First-principles data

Ti4TaCo5 (P4/mmm) / PET-OMat-S (machine-learned potential) / formation energy: -0.35 eV per atom
Cr3Si-type Mo3Al, lead on the aluminum site (PbAl), 1-in-8 replacement / DFT (PBEsol) / average DOS within approximately ±0.4 eV of the Fermi level: 0.467 states/eV per atom
MgPbS2 (R-3m) / r²SCAN+rVV10 / V/N: 21.8 Å³ per atom
In2GaAl2As5 (Imm2), neutral aluminum antisite on the arsenic site (AlAs) (site 1 of 5), 30-atom simulation cell / HSE06 hybrid DFT / calculated largest E_g near the Fermi energy: 0.390 eV / calculated highest occupied to lowest unoccupied eigenvalue gap: 0.000 eV / total magnetic moment per cell: 2 Bohr magnetons / highest spin moment of any atom: 0.289 Bohr magnetons
L12 ScRh3 (111), film thickness 6.7 Å / rVV10 / vacuum work function: 4.70 eV
Y2PdAuAl4 (Amm2), neutral vacancy on the yttrium sublattice (VY) (next to 10 Al, 2 Au, 3 Pd and 2 Y), 32-atom cell, μ_i = μ_i(pure element) / HSE06 hybrid DFT (remark: doubtful: it includes the strain energy of another functional's geometry) / formation energy: 3.45 eV
Na2Pb25Se27 (R3m), pair in the far arrangement / vdW-DF3-opt1 / calculated largest E_g near the Fermi energy: 0.537 eV / calculated highest occupied to lowest unoccupied eigenvalue gap: 0.000 eV
Ti3Mo2Al2C3 (R3m), neutral vacancy on the titanium sublattice (VTi) (site 2 of 3), 40-atom simulation cell / r2SCAN meta-GGA / average DOS within approximately ±0.4 eV of the Fermi level: 0.444 states/eV per atom
CsCdInP2 (C2/m), silicon on the phosphorus site (SiP) (3-fold site), 1-in-12 replacement / PBEsol+D3(BJ) (remark: doubtful: it includes the strain energy of another functional's geometry) / substitution energy E_sub: 1.72 eV
lutetium oxyselenide (Lu2O2Se) (P63/mmc), (11-20) surface, film thickness 7.4 Å / vdW-DF-cx (remark: doubtful: it includes the strain energy of another functional's geometry) / surface formation energy: 1.30 J m⁻²
BaAl2Ti2O8 (P-3), zinc on the aluminum site (ZnAl), 1-in-4 replacement / DFT (PBEsol) / calculated largest E_g near the Fermi energy: 4.478 eV / calculated highest occupied to lowest unoccupied eigenvalue gap: 0.000 eV
Hf2PdCu2 (100) (P4/mbm), film thickness 10.2 Å / HSE06 hybrid DFT / calculated bandgap energy: 0.00 eV
CoNiCu2 (11-20) (R3m), film thickness 5.0 Å / HISS / calculated bandgap energy: 0.00 eV
Ba2NiF6, film with its surfaces parallel to the (0001) planes, thickness ≈ 9 Å, indices referred to the ordered cell / rVV10 / electron affinity χ: 2.27 eV
SrRhSn (100) (P4/nmm), film thickness 13.4 Å / MS-PBEl / vacuum work function: 2.99 eV
MgCd2S3 (001) (Immm), film thickness 11.3 Å / DFT (PBEsol) / ionization potential: 5.39 eV
TaW2Mo2 (R-3m), (10-11) surface, 11.2 Å film / DFT-LDA / vacuum work function: 3.51 eV
Cr2ZnC (P63/mmc), neutral vacancy on the carbon sublattice (VC), 32-atom cell, μ_i = μ_i(pure element) / DFT (PBEsol) (remark: doubtful) / formation energy: 1.02 eV
InSb2O4Br (P4/mmm), neutral antimony antisite on the indium site (SbIn), 32-atom cell, μ_i = μ_i(pure element) / HSE06 hybrid DFT (remark: doubtful: it includes the strain energy of another functional's geometry) / formation energy: 2.13 eV
Sr4Zn (I4/mmm) / WC / average DOS within approximately ±0.4 eV of the Fermi level: 0.881 states/eV per atom
LaAuCuGa2 (110) (P4/nmm), film thickness 4.3 Å / HSE06 hybrid DFT / calculated bandgap energy: 0.00 eV
GdCuO2, (11-20) film, about 7 Å thick (on the ordered crystal's own axes) / HSE06 hybrid DFT / magnetic moment per atom: 1.75 μB/atom
La5As4S (110) (I4/mmm), film thickness 9.1 Å / HSE06 hybrid DFT / calculated bandgap energy: 0.00 eV
B3Si (Imma), selenium on the silicon site (SeSi) (site 1 of 2), 1-in-16 replacement / MACE-MPA-0 (machine-learned potential) / substitution energy E_sub: -0.28 eV